According to r²SCAN, C substituting for P in tetragonal B4GaP4Sb in I-4, no. 82 (1 of 16 replaced) has a substitution energy of 2.39 eV.

According to MACE-MPA-0 (machine-learned potential), ScCo2Al in Pm-3m has a bulk modulus of 154 GPa.